At the PBE level, SbAl in I4<sub>1</sub>/amd shows a resistivity times mean free path, ρλ (in the basal plane) of 7.374 10⁻¹⁶ Ω m² and a resistivity times mean free path, ρλ (along c) of 10.60 10⁻¹⁶ Ω m².
At the PBEsol level, BaPd2PGe in P4mm (remark: doubtful) shows a mean distance from the Ge site to its 5 nearest neighbours of 2.557 Å.
At the LDA level, Ge<sub>2</sub>Si in Pmn2<sub>1</sub> shows a bulk modulus of 82 GPa.
At the MACE-MPA-0 (machine-learned potential) level, MgZn<sub>5</sub>O<sub>6</sub> in R3 shows a lowest optical phonon at the zone centre (negative if imaginary) of 98.52 cm⁻¹.